formula	symmetry	case	theory	remark	result
indium(III) phosphide (InP)	F-43m	ordered Sb-for-P substitution (1 per 8 P sites), neutral In8P7Sb supercell, space group F-43m, (111)[11-2] shear, all other stress components relaxed	r2SCAN	-	strain energy (at 35% shear strain) 166.6 meV/atom
silicon dioxide (SiO2)	P42/mnm	rutile-type, [100] uniaxial tension, all other stress components relaxed	r2SCAN	past the first instability in r2SCAN	strain energy (at 12.5% tensile strain) 107.1 meV/atom; strain energy (at 15% tensile strain) 145.6 meV/atom; strain energy (at 17.5% tensile strain) 186.2 meV/atom; strain energy (at 20% tensile strain) 227.6 meV/atom; strain energy (at 22.5% tensile strain) 268.6 meV/atom; strain energy (at 25% tensile strain) 308.6 meV/atom